Calculations on Sr2PtH6 [Cmce] (at 300 K) with r²SCAN yield a median free path (heat carriers) of 9.5 nm, a median speed (heat carriers) of 1.9 km/s and a median lifetime (heat carriers) of 5.8 ps.

Calculations on Al2Ba3F12 [Pnnm, orthorhombic] (at 300 kelvin) with r²SCAN yield a median free path (heat carriers) of 8.1 nm, a median speed (heat carriers) of 2.0 km/s and a median lifetime (heat carriers) of 3.7 ps.

Calculations on β-silver metavanadate [Cm, monoclinic] (at 300 kelvin) with r²SCAN yield a median free path (heat carriers) of 1.6 nm, a median speed (heat carriers) of 2.1 km/s and a median lifetime (heat carriers) of 0.40 ps.

Calculations on FeGaMgO4 [Imma, orthorhombic] (at 300 kelvin) with r2SCAN+U yield a median free path (heat carriers) of 150 nm, a median speed (heat carriers) of 4.4 km/s and a median lifetime (heat carriers) of 30 ps.

With r²SCAN, we obtain for CuMgO2 [Cmme, orthorhombic] (at 300 kelvin) a median free path (heat carriers) of 52 nm, a median speed (heat carriers) of 3.9 km/s and a median lifetime (heat carriers) of 11 ps.

Calculations on CaMg6NiO8 [P4/mmm, tetragonal] (at 300 kelvin) with r2SCAN+U yield a median free path (heat carriers) of 97 nm, a median speed (heat carriers) of 5.3 km/s and a median lifetime (heat carriers) of 20 ps.

Calculations on Ca4NSbTe [Cmcm, orthorhombic] (at 600 kelvin) with r2SCAN+rVV10 yield a median free path (heat carriers) of 20 nm, a median speed (heat carriers) of 2.5 km/s and a median lifetime (heat carriers) of 6.5 ps.

Calculations on copper uranate [P21/c, monoclinic] (at 600 kelvin) with r²SCAN yield a median free path (heat carriers) of 16 nm, a median speed (heat carriers) of 2.5 km/s and a median lifetime (heat carriers) of 5.8 ps.

With r²SCAN, we obtain for Ba4CaCu3O9 [Pm-3n] (at 300 K) a median free path (heat carriers) of 8.1 nm, a median speed (heat carriers) of 2.5 km/s and a median lifetime (heat carriers) of 3.4 ps.

With r2SCAN+rVV10, we obtain for MoO8P2 [C2/m, monoclinic] (at 300 kelvin) a median free path (heat carriers) of 20 nm, a median speed (heat carriers) of 3.1 km/s and a median lifetime (heat carriers) of 6.9 ps.

With r2SCAN+rVV10, we obtain for montroydite (mercury oxide) (at 300 kelvin) a median free path (heat carriers) of 9.0 nm, a median speed (heat carriers) of 2.0 km/s and a median lifetime (heat carriers) of 4.6 ps.

With r2SCAN+rVV10, we obtain for silicon monosulfide [Cmc21, orthorhombic] (at 600 kelvin) a median free path (heat carriers) of 9.0 nm, a median speed (heat carriers) of 3.9 km/s and a median lifetime (heat carriers) of 2.2 ps.

Calculations on CrF4Mg [C2/c, monoclinic] (at 300 kelvin) with r2SCAN+U yield a median free path (heat carriers) of 12 nm, a median speed (heat carriers) of 2.6 km/s and a median lifetime (heat carriers) of 4.5 ps.

With r2SCAN+U, we obtain for MoO6Sc2V [R3, rhombohedral] (at 300 kelvin) a median free path (heat carriers) of 61 nm, a median speed (heat carriers) of 3.8 km/s and a median lifetime (heat carriers) of 12 ps.

Calculations on hexagonal gadolinium(III) oxide [P-3m1, trigonal] (at 300 kelvin) with r²SCAN yield a median free path (heat carriers) of 12 nm, a median speed (heat carriers) of 3.0 km/s and a median lifetime (heat carriers) of 4.6 ps.

With r2SCAN+rVV10, we obtain for CuInSe4Si [I-4, tetragonal] (at 300 kelvin) a median free path (heat carriers) of 100 nm, a median speed (heat carriers) of 1.9 km/s and a median lifetime (heat carriers) of 40 ps.

With r²SCAN, we obtain for AlBa2O6Ru [R-3m, rhombohedral] (at 300 kelvin) a median free path (heat carriers) of 32 nm, a median speed (heat carriers) of 2.9 km/s and a median lifetime (heat carriers) of 11 ps.

With r²SCAN, we obtain for pyrochlore O7Sm2Tc2 (at 600 kelvin) a median free path (heat carriers) of 20 nm, a median speed (heat carriers) of 3.2 km/s and a median lifetime (heat carriers) of 5.5 ps.

Calculations on LaBiSnO6 [P-31c] (at 600 K) with r²SCAN yield a median free path (heat carriers) of 17 nm, a median speed (heat carriers) of 2.4 km/s and a median lifetime (heat carriers) of 6.4 ps.

Calculations on B5Ca3La3O15 [P63mc, hexagonal] (at 600 kelvin) with r²SCAN yield a median free path (heat carriers) of 7.5 nm, a median speed (heat carriers) of 2.9 km/s and a median lifetime (heat carriers) of 2.5 ps.

Calculations on AgCuFe2O4 [P-6m2, hexagonal] (at 600 kelvin) with r2SCAN+U yield a median free path (heat carriers) of 23 nm, a median speed (heat carriers) of 3.5 km/s and a median lifetime (heat carriers) of 5.8 ps.

With r2SCAN+U, we obtain for Cr2NiO6Ti [R3, rhombohedral] (at 300 kelvin) a median free path (heat carriers) of 89 nm, a median speed (heat carriers) of 4.3 km/s and a median lifetime (heat carriers) of 17 ps.

Calculations on CuS7SiY3 [P63, hexagonal] (at 300 kelvin) with r²SCAN yield a median free path (heat carriers) of 34 nm, a median speed (heat carriers) of 2.7 km/s and a median lifetime (heat carriers) of 10 ps.

Calculations on CaSn2O5 [P-1] (at 300 K) with r²SCAN yield a median free path (heat carriers) of 15 nm, a median speed (heat carriers) of 3.0 km/s and a median lifetime (heat carriers) of 4.8 ps.